Computed values

| formula | space group | case | method | typical nearest-neighbour Hf–Hf separation [Å] | typical separation of Hf from its nearest Si neighbour [Å] | typical nearest-neighbour Si–Si separation [Å] |
|---|---|---|---|---|---|---|
| orthorhombic hafnium monosilicide | Pnma | random distribution of hafnium vacancies, concentration 12% on the hafnium sublattice, 6.2 per 100 sites overall | PBEsol | 3.29 | 2.67 | 2.41 |